Formula; Case; Theory; Remark; Average adsorption energy per adsorbate at a coverage of 3.9 nm⁻² (negative if bound) [eV]; Average adsorption energy per adsorbate at a coverage of 4.9 nm⁻² (negative if bound) [eV]
C6H8 (1,3-cyclohexadiene) adlayer on Ru(0001); 1.02 nm² cell, chd: 1,3-cyclohexadiene; r2SCAN+rVV10//rev-vdW-DF2; "not checked against measurements; a forced packing, past saturation"; -1.50; -0.59